Q: What does r2SCAN meta-GGA give for an O atom (bonded to 2 In and 1 Ga; 3.76 Å from the defect) at an O vacancy holding one H (charge -1; as H on metal; the missing O was bonded to 2 In and 1 Zn; nearest metals In at 1.6 Å, In at 1.8 Å, Zn at 2.2 Å, Zn at 2.6 Å and In at 3.4 Å) in amorphous InGaZnO4 of low density (5.24 g/cm³) (remark: not checked against measurements; a learned potential made the glass; metals trap two of the electrons, and in HSE06 such forms are almost never as stable as charge +1; without the cell's charged background, about 0.2 eV higher per unit of positive charge; with the core hole its sign may differ)?
A: The initial-state O 1s core-level binding energy shift relative to the O average in the defect-free film is 0.25 eV and the O 1s binding energy shift without final-state effects, relative to the same atom in the absence of the defect is -0.05 eV.